Compound; Case; Functional; Remark; Rice-Wang change in work of separation per solute atom, solute at its most stable site on either fracture surface (negative if embrittling) [eV]
Rh at the (10-12)[1-210] symmetric tilt grain boundary of hcp Ru; areal solute density 1/0.69 nm⁻²; RPBE; only its sign in r2SCAN was checked against measurements; -0.33